## Al2Te4O11 (P21/c)
HSE06 results
calculated energy gap: 3.99 eV

## ordered Hg$_{0.2}$Zn$_{0.8}$S (R3m)
HSE06 results
calculated energy gap: 1.96 eV

## RbTbSe$_{2}$ (R$\bar{3}$m)
HSE06 results
remark: 4f levels left out
calculated energy gap: 2.69 eV

## Zr$_{6}$ZnGa (Fm$\bar{3}$m)
r2SCAN results
calculated energy gap: 0.00 eV